- monoclinic hafnium oxide (space group #14), S_O–Sr_Hf, charge -1, spin 1/2, on the O site with 3 Hf at a mean 2.08 Å, about C1 symmetry, nucleus: Sr with 6 O at 2.27 to 2.47 Å and 1 S at 2.92 Å, part of the defect, 2.92 Å from the atom with the most spin: HSE06 (remark: this charge is never the stable one; the isotropic part lacks core polarization) ⁸⁷Sr Fermi contact constant a -5.07 MHz, ⁸⁷Sr anisotropic hyperfine coupling b (A∥ = a + 2b) -2.17 MHz
- HZO (space group #7), Sr_Hf–Sr_Hf, polar orthorhombic phase, Hf and Zr in alternate (001) planes, charge -1, spin 1/2, about C1 symmetry, nucleus: Sr with 8 O at 2.22 to 2.70 Å, part of the defect, 2.28 Å from the atom with the most spin: DD-PBE0 on HSE06 geometries (remark: this charge is never the stable one; the isotropic part lacks core polarization) ⁸⁷Sr Fermi contact constant a -21.4 MHz, ⁸⁷Sr anisotropic hyperfine coupling b (A∥ = a + 2b) -8.08 MHz